Calculated properties

Q: What does r²SCAN give for LuPb2 in I4/mmm?
A: The DOS at EF is 0.86 per eV per atom.

Task: estimate the r²SCAN result for CuNi3Se6 in R3, rhombohedral.
Answer: shortest Ni–Se bond length 2.39 Å and shortest Cu–Se bond length 2.45 Å

Task: estimate the r²SCAN result for Ca2Y3Si3O13 in P6_3/m, hexagonal.
Answer: opposite-spin valence band edge below the VBM 0.06 eV and opposite-spin CBM relative to the overall CBM 5.53 eV

Task: estimate the r²SCAN result for CaLaPdAg in F-43m, cubic.
Answer: L* 77, a* -10, b* value 14 and CIE 1976 a,b chroma 17